Simulation summary

Formula & System & Method & Remark & Upper edge of the ALD window within the scanned range of 50 to 400 °C [°C] \\
\hline
thermally activated atomic layer deposition of Ir on iridium (111) from Ir(hexafluoroacetylacetonato)(CO)$_{2}$, NH$_{3}$ and H$_{2}$ dosed in that order & doses: 10 Pa for 2 s then 100 Pa for 10 s then 100 Pa for 10 s, with 5 s purges, hfac: hexafluoroacetylacetonate & a mean-field microkinetic model on rev-vdW-DF2 (worse than guessing on published processes) & this model missed its lab check; the model has no sink for the precursor's carbon, so any that stays limits growth; no sign that the precursor is stable; the precursor may go on decomposing, so the real window may end far lower; the film may be impure & 400 \\
CpNiNO/HCOOH thermal ALD process for Ni on a Ni(111) surface & doses: 10 Pa for 2 s then 100 Pa for 10 s, with 5 s purges & a mean-field microkinetic model on rev-vdW-DF2 (worse than guessing on published processes) & this model missed its lab check; may miss an oxide, with no Hubbard U; the model has no sink for the precursor's carbon, so any that stays limits growth; no sign that the precursor is stable; rests on which adsorbates are assumed to crowd each other; the precursor may go on decomposing, so the real window may end far lower; the film may be impure & 400 \\